{"formula": "double perovskite Ba₂InNbO₆", "xc": "r2SCANh", "computed bandgap [eV]": 4.94}
{"formula": "Co2GeS4", "sg": "P-42m", "xc": "r²SCAN", "mean atomic volume [Å3/atom]": 19.7}
{"formula": "LaGeO₂N", "sg": "#19", "xc": "GGA-PBE", "computed direct band gap [eV]": 3.26}
{"formula": "TlP₆Cl", "sg": "#7", "xc": "r2SCAN+rVV10", "formation energy from the elements [eV per atom]": -0.24}
{"formula": "Sr2SnTe3", "sg": "P-3m1", "xc": "r2SCAN+rVV10", "mean atomic volume [Å3/atom]": 35.6}
{"formula": "ZrBeAl₂", "sg": "#123", "xc": "a learned potential, on a structure that the potential relaxed and DFT didn't", "equilibrium volume V0 from ML force field relaxation only (no DFT relaxation) [Å3/atom]": 15.44, "formation energy from a machine-learning potential on its own relaxed structure without DFT relaxation [eV per atom]": -0.386, "MLIP energy above competing phases (MLIP-relaxed structure, no DFT relaxation) [meV/atom]": 74}
{"formula": "yellow-phase RbSnI₃", "sg": "#62", "xc": "HSE", "computed bandgap [eV]": 1.33}
{"formula": "HgAu₂S₂", "sg": "#122", "xc": "r2SCAN+rVV10", "computed direct band gap [eV]": 1.71}